DFT results

[DFT-r2SCAN] fcc Li: electron-phonon mass enhancement parameter λ = 0.371, electron mean free path at 300 K = 11.91 nm [measured: Li (phase not stated): electron–phonon coupling constant 0.25 (point-contact (transport-like) lambda, free-electron model, point-contact spectroscopy)]